Computed values

With r²SCAN, we obtain for GaN (uniaxial strain ∥ [1-100]: +2.4%) a wavenumber of the lowest-lying optical phonon at the Brillouin zone centre (negative if imaginary) of 140.1 1/cm.

With rev-vdW-DF2, we obtain for WMo3Se2Te6 (P-6m2) a wavenumber of the lowest-lying optical phonon at the Brillouin zone centre (negative if imaginary) of 15.63 1/cm.

Calculations on BiAs (R3m) with GGA-PBE yield a wavenumber of the lowest-lying optical phonon at the Brillouin zone centre (negative if imaginary) of 107.4 1/cm.

Calculations on hexagonal NiMn (P-6m2) with MACE-MPA-0 (machine-learned potential) (remark: not the ground state) yield a wavenumber of the lowest-lying optical phonon at the Brillouin zone centre (negative if imaginary) of 152.3 1/cm.

With MACE-MPA-0 (machine-learned potential), we obtain for tetragonal TaInCa2O6 (P4/mmm) a wavenumber of the lowest-lying optical phonon at the Brillouin zone centre (negative if imaginary) of -155.0 1/cm.

Calculations on rutile TiO2 (biaxially strained by -0.75% in the (001) plane) with PET-OMat-S (machine-learned potential) yield a wavenumber of the lowest-lying optical phonon at the Brillouin zone centre (negative if imaginary) of -114.8 1/cm.

With EAM (force field), we obtain for tetragonal Pt2CoFe (I-4m2) a wavenumber of the lowest-lying optical phonon at the Brillouin zone centre (negative if imaginary) of 125.1 1/cm.

Calculations on orthorhombic Sn8CuSb (C222) with MACE-MPA-0 (machine-learned potential) yield a wavenumber of the lowest-lying optical phonon at the Brillouin zone centre (negative if imaginary) of 15.07 1/cm.

With LDA, we obtain for an atomically thin sheet of C (both in-plane lattice constants changed by +2.4%) a wavenumber of the lowest-lying optical phonon at the Brillouin zone centre (negative if imaginary) of 840.2 1/cm.

Calculations on rhombohedral TiHfMn2O6 (R3) with SevenNet-l3i5 (machine-learned potential) yield a wavenumber of the lowest-lying optical phonon at the Brillouin zone centre (negative if imaginary) of 132.4 1/cm.

Calculations on orthorhombic AlGa3As3Sb (Pmm2) with GFN1-xTB (tight binding) yield a wavenumber of the lowest-lying optical phonon at the Brillouin zone centre (negative if imaginary) of 18.49 1/cm.

With PET-OMAD-S (machine-learned potential), we obtain for V6AsN2 (P312) a wavenumber of the lowest-lying optical phonon at the Brillouin zone centre (negative if imaginary) of -70.09 1/cm.

Calculations on Al4TeSe2S (P3m1) with SevenNet-l3i5+D3(BJ) (machine-learned potential) yield a wavenumber of the lowest-lying optical phonon at the Brillouin zone centre (negative if imaginary) of 19.32 1/cm.

Calculations on ZrTiPd2Sn2 (P-4m2) with PET-MAD-S 1.6 (machine-learned potential) yield a wavenumber of the lowest-lying optical phonon at the Brillouin zone centre (negative if imaginary) of 97.64 1/cm.

With PET-OMat-S (machine-learned potential), we obtain for tetragonal Si2CGe (P-4m2) a wavenumber of the lowest-lying optical phonon at the Brillouin zone centre (negative if imaginary) of 154.9 1/cm.

Calculations on trigonal AlGaAsSb (P3m1) (biaxially strained by -1% in the (0001) plane) with PET-MAD-S 1.6 (machine-learned potential) yield a wavenumber of the lowest-lying optical phonon at the Brillouin zone centre (negative if imaginary) of 57.54 1/cm.